Calculated properties

Calculations on Ti2Co2Al (Immm) with GGA-PBEsol yield a θ_D from elastic constants of 447.0 K.

Calculations on Cd3Mg3S2Se4 (P-3m1) with r²SCAN yield a θ_D from elastic constants of 335.6 K.

With r²SCAN, we obtain for Sr4SnGeO8 (C2/m) a θ_D from elastic constants of 502.2 K.

With GGA-PBEsol, we obtain for AuCoS2 (R-3m) a θ_D from elastic constants of 314.6 K.

With GGA-PBEsol, we obtain for Hg2Ag3 (C2/m) a θ_D from elastic constants of 175.0 K.

With r²SCAN, we obtain for TaW (P4/nmm) a θ_D from elastic constants of 305.5 K.

With GGA-PBEsol, we obtain for CuNb5 (Cmmm) a θ_D from elastic constants of 310.4 K.

Calculations on TaNb2Co2Mo (Cmmm) with GGA-PBEsol yield a θ_D from elastic constants of 342.0 K.

With GGA-PBEsol, we obtain for Hf4Nb4InSn (Cmmm) a θ_D from elastic constants of 259.8 K.

Calculations on AgMgAsS4 (I-4) with GGA-PBEsol yield a θ_D from elastic constants of 261.4 K.

With GGA-PBEsol, we obtain for Na2CdSnS3Se (Cm) a θ_D from elastic constants of 157.7 K.

With GGA-PBEsol, we obtain for Sc2RhSn (P4/mmm) a θ_D from elastic constants of 275.5 K.

With GGA-PBEsol, we obtain for KNaAsH (P3m1) a θ_D from elastic constants of 221.9 K.

With GGA-PBEsol, we obtain for CaCu2SiS4 (I-42m) a θ_D from elastic constants of 269.9 K.

Calculations on ZrMoSi2 (P2_1/m) with GGA-PBEsol yield a θ_D from elastic constants of 511.4 K.

Calculations on SrCaMgTeO6 (Cm) with GGA-PBEsol yield a θ_D from elastic constants of 504.9 K.